Mo(N(CH3)2)4 adsorbed on Mo(321) precovered with 5.4 Si per nm², in-plane cell area 1.67 nm² / r2SCAN+rVV10//rev-vdW-DF2 (remark: the same calculation in rev-vdW-DF2 missed its lab check on clean surfaces) / E_ads (negative if bound) -1.44 eV